Calculated properties

Within SG4, PdPtNi2GeSi (P4mm) (-2.4% uniaxial strain along [110], other dimensions held) is found to have a calculated E_gap of 0.00 eV.
NbMoPd (P4/nmm) (-2% biaxial strain in the (001) plane) was studied in r2SCAN, where its density of states N(E) averaged over approximately EF ± 0.2 eV equals 0.610 states/eV per atom, its energy relative to the unstrained structure equals 13.04 meV/atom and its average in-plane normal stress (+ tensile, − compressive) equals -6.298 GPa.
the silver copper titanium telluride Ag2Cu2TiTe4 (No. 121) was studied in PBE0, where its bulk modulus B0 equals 42 GPa.
Within r2SCAN, intermetallic In4LaY (No. 216) is found to have an enthalpy of formation of -0.55 eV/atom.
intermetallic Fe2InPb (No. 44) was studied in r²SCAN+rVV10, where its magnetic moment per atom equals 1.25 μB per atom.
Within GAM, AgAuInBS4 (No. 82) is found to have a cell volume per atom of 21.3 Å³/atom.
Within r²SCAN+rVV10, Sn2Sb2Te5 (No. 164) is found to have a conduction-band effective mass of 0.09 m0.
Ga4Se3S (No. 186) (-1.2% (0001) biaxial strain) was studied in HSE06+D3(BJ), where its calculated E_gap equals 1.89 eV.
Within rev-vdW-DF2, AlBNAs (Amm2) (remark: doubtful) is found to have a reciprocal of the direction-averaged inverse hole effective mass of 0.357 m0.
RbAu2PS4 (I222) (on the lattice of RbAu2PSe4) was studied in HSE06, where its average nearest-neighbour interatomic distance equals 2.352 Å and its ⟨d⟩ from the S site to its 2 NNs equals 2.221 Å.
Within MACE-MPA-0 (machine-learned potential), LiCaZn4Ga2Al2 (No. 21) is found to have a Debye temperature from elastic constants of 288.1 K.
intermetallic CaZnAgGa (No. 216) was studied in PBEsol, where its cell volume per atom equals 18.7 Å³/atom.
Within r2SCAN, the rubidium silver aluminum chloride Rb2AgAlCl6 (No. 225) is found to have a density ρ of 3.350 g/cm^3, an average nearest-neighbour interatomic distance of 2.622 Å, a unit cell dimension a of 10.09 Å and a ⟨d⟩ from the Al site to its 6 NNs of 2.338 Å.
Within HSE06, CTi2 (P-3m1) is found to have a cell volume per atom of 13.1 Å³/atom.
MgHg3S2Se2 (No. 166) was studied in HSE06, where its density of states N(E) averaged over approximately EF ± 0.2 eV equals 0.247 states/eV per atom.
Cs2Li3At5 (No. 12) (+3.6% (100) biaxial strain) was studied in optB88-vdW, where its energy relative to the unstrained structure equals 5.535 meV/atom and its average in-plane normal stress (+ tensile, − compressive) equals 0.538 GPa.
Within PBEsol, intermetallic ZrAgSn (No. 186) is found to have a second-order elastic constant C33 of 145.1 GPa, a second-order elastic constant C44 of 57.99 GPa, a free-carrier plasma energy averaged over all directions of 2.769 eV, an intraband plasma energy for polarisation parallel to the basal plane of 1.789 eV, a c-axis unscreened plasma energy of 4.076 eV and a direction-averaged ρλ of 26.96 10⁻¹⁶ Ω m².
the yttrium scandium indium nitride YScIn2N4 (No. 10) was studied in mBEEF, where its cell volume per atom equals 12.8 Å³/atom.
Within PET-OMat-S (machine-learned potential), MgTlBiCl6 (P312) is found to have a bulk modulus B0 of 16 GPa.
Within rMGGAC, wurtzite gallium monoarsenide (No. 186) (remark: doubtful: the run may have ended in a false, metastable or unconverged electronic or spin state) is found to have a calculated E_gap of 1.91 eV. Experiment gives GaAs (zincblende, F-43m) a band gap of 1.4 eV.
Within vdW-DF-cx, LuScBiTe (P1) is found to have a density of states N(E) averaged over approximately EF ± 0.4 eV of 0.553 states/eV per atom.
Be2Si2PBi3 (No. 5) was studied in PBEsol, where its lowest q = 0 optical phonon frequency ν_opt (minus sign if imaginary) equals 58.41 1/cm.
BaRu2BGe2 (No. 123) was studied in r2SCAN, where its density of states N(E) averaged over approximately EF ± 0.2 eV equals 0.272 states/eV per atom, its free-carrier plasma energy averaged over all directions equals 3.457 eV, its intraband plasma energy for polarisation parallel to the basal plane equals 3.766 eV, its c-axis unscreened plasma energy equals 2.737 eV, its direction-averaged ρλ equals 23.69 10⁻¹⁶ Ω m² and its basal-plane resistivity scaling figure of merit (ρ0λ) equals 20.06 10⁻¹⁶ Ω m².
intermetallic Ir2PtCuAl4 (No. 21) was studied in HSE12s, where its density of states N(E) averaged over approximately EF ± 0.2 eV equals 0.242 states/eV per atom.